compound, symmetry, case, functional, remark, result
monoclinic zirconia, -, "complex formed by a Si substitutional on Zr and a Ga substitutional on Zr, charge 0, spin 1/2, about C1 symmetry, nucleus: O with 4 Zr at 2.15 to 2.36 Å, 2.51 Å from the atom with the most spin", r2SCAN on HSE06 geometries, "a lower, rearranged state exists", quadrupole coupling eQVzz/h of ¹⁷O -0.88 MHz; net spin on the atom (in its Voronoi cell) 0.043 electrons
theta-alumina, "C2/m, No. 12", "complex formed by H at an interstitial site and a Si substitutional on Al, charge +1, spin 1/2, on the Al site with 4 O at a mean 1.77 Å, about C1 symmetry, nucleus: O with 1 H at 1.41 Å and 3 Al at 1.80 to 1.94 Å, 1.41 Å from the atom with the most spin", PBEsol on HSE06 geometries, "this charge is never the stable one; the sign means little, as η is near 1", quadrupole coupling eQVzz/h of ¹⁷O 0.95 MHz